Computed values

- Ni4Zn (I4/m), (110) surface, 11.7 Å film: DFT (r2SCAN) density of states within about 0.2 eV of the Fermi level 0.935 states/eV per atom, spin polarisation near the Fermi level -65.03 %, largest spin moment on one atom 0.741 μB
- Sb2Te2SeS (P-1): DFT (PBEsol) density 5.893 g/cm³, mean distance to the nearest neighbour 2.615 Å, lattice constant a 7.314 Å, lattice constant b 7.550 Å, lattice constant c 7.769 Å, mean distance from Se to its 3 nearest neighbours 2.793 Å
- CaRuRhC2(100) slab (I-4m2), 14.8 Å thick: hybrid DFT (HSE06) work function 4.78 eV
- Sc2Ag3(110) slab (I4/mmm), 9.8 Å thick: DFT (PBEsol) surface energy 1.26 J/m2
- La2PdNiSb2 (P-6m2), (11-20) surface, 6.7 Å film: hybrid DFT (HSE06) electron affinity 3.55 eV
- TaNb5As3P3 (Imm2), neutral Nb vacancy (site 2 of 5), 48-atom cell: DFT (r2SCAN) mean outward shift of the defect site's first shell of neighbours -0.010 Å, largest shift of a host atom 0.093 Å
- TaPtZn2(110) slab (P4mm), 4.0 Å thick: r2SCAN+rVV10+SOC work function 4.49 eV
- CuBiSF2(100) slab (Cmcm), 5.8 Å thick: HSEsol (remark: doubtful: it includes the strain energy of another functional's geometry) surface energy 0.44 J/m2
- Zr6GeSb2 (P31m), neutral zirconium-on-antimony antisite (ZrSb), calculated in a cell of 27 atoms: rev-vdW-DF2 density of states within about 0.4 eV of the Fermi level 0.760 states/eV per atom
- Cs3AuO(10-10) slab (P6_3/mmc), 13.4 Å thick: DFT (r2SCAN) surface energy 0.10 J/m2
- GeAsF5 (P1): vdW-DF3-opt2 formation energy -2.17 eV/atom
- A15 V3Si, ruthenium substitutional on vanadium (Ru_V), site fraction 1/24: DFT (r2SCAN) lattice constant a 4.674 Å, mean distance from the doped site to its 14 nearest neighbours 2.726 Å, change in volume per atom -0.271 %
- KPF6 (R-3), (11-20) surface, 7.3 Å film: HSE12s theoretical band gap 10.42 eV
- RhPt4(110) slab (I4/m), 8.7 Å thick: DFT (r2SCAN) work function 5.36 eV
- thortveitite-type Sc2Ge2O7, boron substitutional on germanium (BGe), site fraction 1/6: DFT (PBEsol) lattice constant a 6.405 Å, lattice constant b 8.698 Å, lattice constant c 4.855 Å, mean distance from the doped site to its 4 nearest neighbours 1.494 Å, change in volume per atom -3.264 %
- SrMg2Ag4(100) slab (I4/mmm), 14.3 Å thick: HISS theoretical band gap 0.00 eV